Computed values

Crystal	Symmetry	Method	Result
AgIn<sub>2</sub>	Cmmm	r²SCAN	plasma energy 8.31 eV; rms band velocity at the Fermi level 13.1 ×10⁵ m/s; ρ<sub>0λ</sub> product 9.74 ×10⁻¹⁶ Ω m²; ħω_p,min 7.51 eV; largest principal plasma frequency 9.44 eV; figure of merit ρλ along the optimal transport axis 8.00 ×10⁻¹⁶ Ω m²
HfTiPd<sub>14</sub>	P4/mmm	r²SCAN	density of states at the Fermi level with spin-orbit coupling 0.86 per eV per atom
NaZnCrF<sub>6</sub>	P-31c	r2SCAN+U	in-plane (ab) electron effective mass 24 m_e
Cu3VTe3Se	R3m	r²SCAN	conduction-band density-of-states effective mass 4.6 m_e; effective density of states in the conduction band at room temperature 2.5e+20 per cm³; spacing of the two lowest CBs 0.00 eV; hole effective mass 0.48 m_e; hole DOS mass m<sub>dh</sub> 0.46 m_e; effective density of states for holes at room temperature 7.9e+18 per cm³